DFT results

crystal & symmetry & system & functional & remark & result \\
\hline
perovskite SrHfO$_{3}$ supercell of 8 formula units with 1 Hf replaced by Sc and 1 H added interstitially & - & stress-free P1 cell, most stable ordering found, pseudocubic frame with a ≤ b ≤ c & PBEsol on r2SCAN+rVV10 geometries & not checked against measurements & mean Born effective charge of Sr along a 2.52 e; mean Born effective charge of Sr along b 2.51 e; mean Born effective charge of Sr along c 2.48 e; mean Born effective charge of Hf along a 5.67 e; mean Born effective charge of Hf along b 5.69 e; mean Born effective charge of Hf along c 5.59 e \\
alpha-Al2O3 & R-3c & interstitial Fe, charge 0, spin 1, about S6 symmetry, nucleus: Al with 6 O at 1.84 to 1.98 Å, 3.68 Å from the atom with the most spin, mean of 6 alike & r2SCAN on HSE06 geometries & the isotropic part lacks core polarization & isotropic ²⁷Al hyperfine coupling a 2.33 MHz; axial ²⁷Al hyperfine coupling b (A∥ = a + 2b) 0.45 MHz \\